AuMgZnZr (F-43m) by PBEsol (remark: without LO-TO splitting) → top optical phonon 249 cm-1
BiNa2O6Ta (R3) by MACE-MPA-0 (machine-learned potential) (remark: without LO-TO splitting) → top optical phonon 773 cm-1
D03 AlFe3, (111) in-plane biaxial strain of +3.6%, no out-of-plane cell relaxation by MEAM (force field) (remark: without LO-TO splitting) → top optical phonon 334 cm-1
BaLuO6I (P312) by PBEsol (remark: without LO-TO splitting) → top optical phonon 668 cm-1
HfN3NbTi (I4mm) by MACE-MPA-0 (machine-learned potential) (remark: without LO-TO splitting) → top optical phonon 564 cm-1
InSn (P4/mmm), at 1 GPa by optB88-vdW (remark: without LO-TO splitting) → top optical phonon 85 cm-1
Ag2BC2 (I4/mmm) by PET-OMat-S (machine-learned potential) (remark: without LO-TO splitting) → top optical phonon 1479 cm-1
Br3ClSb4Se4 (Cm) by rVV10 (remark: without LO-TO splitting) → top optical phonon 210 cm-1
antiperovskite CNi3Zn by HSE06 (remark: without LO-TO splitting) → top optical phonon 548 cm-1
pyrochlore Lu2O7Ti2, +0.5% (001) biaxial strain by r²SCAN (remark: without LO-TO splitting) → top optical phonon 799 cm-1
F6LaPbRb (P3) by r²SCAN (remark: without LO-TO splitting) → top optical phonon 395 cm-1
NiRh2W (I4/mmm) by PET-OMat-S (machine-learned potential) (remark: without LO-TO splitting) → top optical phonon 228 cm-1